First-principles data

Compound, System, Theory, Remark, Result
Ti at the Σ5 (001) twist grain boundary in bcc Mo, one solute atom per 0.99 nm², RPBE, the same calculation in r2SCAN missed its lab check, "segregation energy at the most stable site, relative to a substitutional site in bulk Mo (negative = favorable segregation) 0.12 eV"
"amorphous multicomponent oxide with In, Ga and Zn cations in a mole ratio of 1:3:6", "O atom (bonded to 4 Zn; 2.93 Å from the defect) at an O vacancy holding one H (charge -1; as H on metal; the missing O was bonded to 1 Ga and 2 Zn; nearest metals Ga at 1.5 Å, Zn at 1.7 Å, Zn at 1.8 Å, Zn at 2.7 Å and Ga at 3.3 Å)", r²SCAN, "not checked against measurements; a learned potential made the glass; metals trap two of the electrons, and in HSE06 such forms are almost never as stable as charge +1; without the cell's charged background, about 0.2 eV higher per unit of positive charge; with the core hole its sign may differ", "O 1s binding energy shift without final-state effects, relative to the O average in the defect-free film -0.21 eV; initial-state O 1s core-level shift (CLS) from the same atom's binding energy in the pristine structure 0.21 eV"
a-SiO₂ with an OH site density of 4.1 sites/nm², "reaction imidazole → N2C3H3* + H* (by N-H scission, opening one of the surface's Si-O bonds), cell footprint 1.45 nm², gas pressure set to 10 Pa", transition-state theory on optB88-vdW//r2SCAN+rVV10, "r2SCAN+rVV10 missed its lab check on sticking probabilities; one patch of a glass that a learned potential made; the product can fall back, so it assumes a further step that takes 1 s; the slab has a lower form; with estimated vibrations", "lg(r_net / s⁻¹) per site, competing pathways excluded, T = 150 °C -15.5; lg(r_net / s⁻¹) per site, competing pathways excluded, T = 250 °C -12.8; lg(r_net / s⁻¹) per site, competing pathways excluded, T = 350 °C -12.6; lg(r_net / s⁻¹) per site, competing pathways excluded, T = 450 °C -12.9"
CH₂CO* → CH₂C* + O* on Ru(10-15), -, r2SCAN+rVV10//rev-vdW-DF2, not checked against measurements, "reaction energy relative to isolated adsorbed species, without coadsorbate interactions -1.17 eV"
AlN, "nickel atom occupying an aluminum lattice site, global-minimum configuration found for each charge state", HSE06, not checked against measurements, "relaxation volume of the defect with charge -2, electron chemical potential at the VBM 5.9 Å3; relaxation volume ΔV_rel of the -2 charge state, Fermi energy at the conduction band edge -8.1 Å3; gradient of formation energy against tensile biaxial strain, (001) plane, charge -2, p-type limit (EF at VBM) -326 meV/%; dE^f/dε under [100] uniaxial tension, charge state -2, EF = EV -116 meV/%"
single gas-phase pair of neutral Ne and Ca atoms, "lowest state found, E(AB) − E(A) − E(B)", scalar-relativistic CCSD(T), not checked against measurements, potential energy of interaction with the atoms 0.4 Å apart 946.2 eV; potential energy of interaction with the atoms 0.45 Å apart 706.9 eV; potential energy of interaction with the atoms 0.5 Å apart 521.5 eV; potential energy of interaction with the atoms 0.6 Å apart 289.6 eV; potential energy of interaction with the atoms 0.7 Å apart 171.0 eV; potential energy of interaction with the atoms 0.8 Å apart 107.5 eV
lone Co atom on a substrate-free pristine 1T-PtS₂ single layer, -, r2SCAN+rVV10, not checked against measurements; a trap on the path costs more to leave, "permeation barrier across the sheet, referenced to the landing site 1.62 eV"
clean TiN (100) facet, "tricarbonyl(trimethylenemethane)ruthenium adsorbed on a full inhibitor layer of thiophene (bound by thiophene → C4H3S* + ½ H2; 3.9 per nm²), cell footprint 1.78 nm², gas pressure set to 10 Pa", transition-state theory on rev-vdW-DF2//r2SCAN+rVV10, not checked against measurements; with estimated vibrations, "log10 θeq of the intact molecule at 250 °C, neglecting reactions -9.5"
zinc-blende BAs, "nickel atom occupying a boron lattice site, charge state -1, 2 unpaired electrons, free-carrier scattering neglected, defect concentration 1 × 10²⁰ cm⁻³", PBEsol (partly with r2SCAN force constants) + T-matrix and Boltzmann transport, "the same calculation in r2SCAN missed its lab check on dopants that give free carriers; leaves out scattering by the defect's spin or reorientation; from a small supercell, whose images affect the defect strongly; sensitive to a small gap between the defect's levels", average rate of phonon scattering by defects at 1.5 THz from bond-stiffness changes alone 32 ns⁻¹; average rate of phonon scattering by defects at 2 THz from bond-stiffness changes alone 450 ns⁻¹; average rate of phonon scattering by defects at 3 THz from bond-stiffness changes alone 83 ns⁻¹; average rate of phonon scattering by defects at 4 THz from bond-stiffness changes alone 93 ns⁻¹; average rate of phonon scattering by defects at 6 THz from bond-stiffness changes alone 62 ns⁻¹; average rate of phonon scattering by defects at 8 THz from bond-stiffness changes alone 50 ns⁻¹
"SiH3(NMe2) adsorbed on Si(100)-(2×1), with one OH and one H on each dimer, and every OH on the same side of the row", molecularly adsorbed at 0.85 per nm², r2SCAN+rVV10, not checked against measurements, adsorbate binding energy Eb (more negative = stronger binding) -0.62 eV
GaAs, "antisite gallium on the arsenic sublattice, charge -1, spin 1/2, about C3v symmetry, nucleus: Ga with 3 As at 2.45 to 2.46 Å and 1 Ga at 2.55 Å, 2.55 Å from the atom with the most spin", HSE06, the isotropic part lacks core polarization, smallest-magnitude principal value of the ⁶⁹Ga hyperfine tensor 466 MHz; intermediate-magnitude principal value of the ⁶⁹Ga hyperfine tensor 466 MHz; largest-magnitude principal value of the ⁶⁹Ga hyperfine tensor 677 MHz
monoclinic (P21/c) ZrO2 with Sr on 9.38% of the cation sites and compensating vacancies on 4.69% of the O sites, "stress-free, one quasi-random Zr29Sr3O61 cell", HSE06, -, "one third of the trace of the static dielectric tensor at fixed strain 19.6; ε_min^S (static, smallest principal value) 17.1; middle eigenvalue of the static dielectric tensor at fixed strain 20.2; highest principal static relative permittivity at constant strain 21.5"
N₂ adsorbate on the Si termination of HfSi(210) (axis convention b < c < a), -, detailed balance with unit sticking on r2SCAN+rVV10//rev-vdW-DF2, the same calculation in rev-vdW-DF2 missed its lab check on binding energies, base-10 logarithm of the desorption rate constant in s⁻¹ at 200 °C 7.5; base-10 logarithm of the desorption rate constant in s⁻¹ at 300 °C 8.8; base-10 logarithm of the desorption rate constant in s⁻¹ at 400 °C 9.6
"amorphous multicomponent oxide with In, Ga and Zn cations in a mole ratio of 3:1:2", "Ga atom (bonded to 4 O at 1.82 to 1.87 Å) (the higher in coupling of 2 such), melt-quench model no. 1, without defects", r²SCAN, such values missed their lab check; a learned potential made the glass, gallium-71 quadrupolar coupling C_Q 15.7 MHz; quadrupolar asymmetry parameter ηQ 0.87
gaseous Zn(OSiMe3)2⁺, "doublet, cation of: bis(trimethylsiloxo)zinc", ωB97X-D3(BJ), -, minimum Zn–O distance between central atom and ligand 1.740 Å; largest Zn–O separation between centre and ligand 1.794 Å; O–Zn–O angle 177 deg
Mn diffusion in bulk fcc Cu, -, RPBE, the same calculation in r2SCAN missed its lab check, "activation enthalpy of diffusion, including any defect formation enthalpy 1.65 eV"
interstitial H near the interface of SiO₂ on Si₀.₇₅Ge₀.₂₅(001) strained to Si, "3.9 Å inside the Si₀.₇₅Ge₀.₂₅ from interface no. 2, bonded to 2 Si for the +1 charge state, to 1 Si for the -1 charge state", r²SCAN, one site in one model; shallow levels aren't counted, lowest-energy charge state with the Fermi level at the Si₀.₇₅Ge₀.₂₅ valence band edge 1 e; stable defect charge state at EF = EC of Si₀.₇₅Ge₀.₂₅ -1 e
removal of one bromine atom from an isolated CFBr molecule to leave CF, -, r2SCAN-D4//ωB97X-D3(BJ), not checked against measurements, BDE(0 K) 2.84 eV
AbA BcB CaC AbA homostructure of 4 WSe₂ monolayers, "site letters run upward, anions uppercase, external field D/ε0 measured along the upward normal, nuclei fixed, step = V_above − V_below in vacuum once the external field's own potential is taken out", rev-vdW-DF2, not checked against measurements, potential step under an external out-of-plane electric field of -2 V/nm -4706.0 mV; potential step under an external out-of-plane electric field of -1 V/nm -2428.8 mV; potential step under an external out-of-plane electric field of -0.4 V/nm -1067.9 mV; potential step under an external out-of-plane electric field of 0 V/nm -160.5 mV; potential step under an external out-of-plane electric field of 0.4 V/nm 746.9 mV; potential step under an external out-of-plane electric field of 1 V/nm 2107.8 mV
gas-phase dissociation SnH2Et2⁺ → SnH2Et + C2H5⁺, -, ωB97M-V//ωB97X-D3(BJ), not checked against measurements, dissociation energy D_0 2.21 eV
"hydroxylated monoclinic ZrO2(-111), with 4.5 bridging OH per nm²", "reaction O-H* + MoOF4 → O-MoF4(OH)*, 1.33 nm² cell, gas at 10 Pa", transition-state theory on HSE06-D3(BJ)//r2SCAN+rVV10, r2SCAN+rVV10 missed its lab check on sticking probabilities; includes a rearrangement of the surface; other bonds change too; with estimated vibrations, "log10 of the surface reaction rate constant relative to the adsorbed state, k in s⁻¹, T = 250 °C -3.0"
gaseous AlH(OMe)2, name: hydridodimethoxoaluminium, ωB97M-V//ωB97X-D3(BJ), the ion is at best metastable, proportion of Al 3p character in the extra electron's orbital in the optimised anion structure 50 %; proportion of Al 3s character in the extra electron's orbital in the optimised anion structure 21 %; proportion of O 2p character in the extra electron's orbital in the optimised anion structure 9 %; proportion of H 1s character in the extra electron's orbital in the optimised anion structure 6 %; added-electron orbital character not attributable to occupied free-atom shells (geometry-optimized anion) 12 %; root-mean-square (RMS) radius of the orbital occupied by the extra electron in the geometry-optimized anion 2.2 Å
formation of Mo(HF)NF₂* from Mo(NH)F₃* on the Mo/N-terminated (001) surface of β-Mo₂N, -, r2SCAN+rVV10//rev-vdW-DF2, this method puts whole depositions too far uphill, "reaction energy relative to isolated adsorbed species, without coadsorbate interactions 1.96 eV"
gaseous ReH4, name: rhenium tetrahydride, ωB97M-V//ωB97X-D3(BJ), -, E(cation//cation) − E(cation//neutral) -0.02 eV; anion relaxation energy (E_relaxed − E_neutral geometry) -0.23 eV